Simulation summary

At the DFT (LDA) level, TaTi5Sb2 (P-4m2) shows a volume of 16.8 Å³ per atom.